WC gives manganese selenide (space group R3̄m) a largest spin moment on one atom of 4.182 μB.
DFT (r2SCAN) gives AlNi₂LiO₄ (space group P4/nmm) a largest spin moment on one atom of 0.000 μB.
PBE+U predicts that NbV₃RbO₉ (space group Pmn2₁) has a largest spin moment on one atom of 1.080 μB.
r2SCAN+rVV10 predicts that a two-dimensional structure of CoC₂N₂S₂ has a largest spin moment on one atom of 0.828 μB.
PBE+U gives RbNiBiF6 (space group Imma) a largest spin moment on one atom of 1.830 μB.
DFT (r2SCAN) predicts that Ni₂MnLi₆O₆ (space group C2/c) has a largest spin moment on one atom of 4.470 μB.
PBE+U gives FeNa₃Rb₂O₄ (space group Ibam) a largest spin moment on one atom of 4.130 μB.
PBE+U gives V₂In₂O₃S₃ (space group C2) (AFM, alternating (010) planes) a largest spin moment on one atom of 1.822 μB.